Calculated properties

Within r²SCAN+rVV10, AgRh4La2Sb3 (space group P-4m2, #115) is found to have a N(E) within ~0.4 eV of EF of 0.569 states/eV per atom.
Within r²SCAN, a H-on-O substitution (H_O) in rutile ruthenium dioxide (1/16 substitution) is found to have a N(E) within ~0.4 eV of EF of 0.592 states/eV per atom.
An Al-on-Ge substitution (Al_Ge) in PtCaGe (space group P21/c, #14) (12.5% Al doping) was studied in r²SCAN, where its length of lattice vector a equals 6.056 Å, its unit-cell edge length b equals 5.913 Å, its unit cell dimension c equals 7.878 Å, its average of the 3 shortest interatomic distances from the doping site equals 2.444 Å and its change in cell volume per atom equals 0.135 %.
Ga4YLaCa2Ge4 (space group C2/m, #12) was studied in r²SCAN+SOC, where its N(E) within ~0.4 eV of EF equals 0.324 states/eV per atom.
Within Hartree-Fock, a neutral missing Br atom (v_Br) in ordered GaTeBr0.5I0.5 (space group Cm, #8) (36-atom supercell) is found to have a M_tot per cell of 1 μ_B and a largest single-site spin moment (m_max) of 0.321 μ_B.
Se substituting for Cu in stannite Cu2HgGeS4 (space group I-42m) (1 in 8) was studied in HSE06 (remark: doubtful: it includes the strain energy of another functional's geometry), where its substitution energy E_sub equals 3.11 eV.
Within r²SCAN, a neutral Pd-on-Cu antisite (Pd_Cu) in CuPdRbF5 (space group Imma, #74) (32-atom supercell) is found to have an average outward movement of the atoms coordinating the defect site of 0.127 Å and a maximum host-atom displacement of 0.237 Å.
Within r²SCAN, a neutral Ag vacancy in Ca5Ag (space group C2/m) (36-atom cell) is found to have an average outward movement of the atoms coordinating the defect site of 0.023 Å and a maximum host-atom displacement of 0.164 Å.
Within HSE06, a neutral Sr vacancy in SrNiSnGe2 (space group I4mm) (25-atom cell, from the pure elements) (remark: doubtful: it includes the strain energy of another functional's geometry) is found to have an E_form of 2.81 eV.
Within rVV10, a neutral missing S atom (v_S) (site 2 of 4) in MoW2NbS8 (space group Imm2, #44) (supercell size: 24 atoms, reference: pure elements) is found to have an E_form of 2.78 eV.
The (1 0 0) face of phi-In2Ag (t_film = 13.6 Å) was studied in r²SCAN, where its E_surf equals 0.66 J m⁻².
The (0 0 1) face of Rh2CrTe4 (space group C2/m, #12) (t_film = 5.9 Å) was studied in HISS, where its net magnetic moment μ equals 0.57 μB per atom.
Within r²SCAN+D3(BJ)-ATM, a neutral Hf-on-Sc antisite (Hf_Sc) (site 2 of 4) in HfSc6MgO12 (space group C2, #5) (supercell size: 40 atoms, reference: pure elements) is found to have an E_form of 1.55 eV.
Within BEEF-vdW, a Mn-on-Si substitution (Mn_Si) in orthorhombic silicon diselenide (1/12 substitution) (remark: doubtful: it relaxed to a cell whose proportions differ from the given one's by over 8%) is found to have a substitution energy E_sub of 0.76 eV.
Within PBEsol, the (11-20) surface of PtNiAl3 (space group P3m1) (4.1 Å film) is found to have a N(E) within ~0.2 eV of EF of 0.663 states/eV per atom.
Within PBEsol, Ga4InCd3Zn4 (space group I4mm, #107) is found to have a N(E) within ~0.4 eV of EF of 0.351 states/eV per atom and an enthalpy of mixing ΔH_mix from the P4/nmm end members ZnInGa and ZnCdGa of 1.341 meV/atom.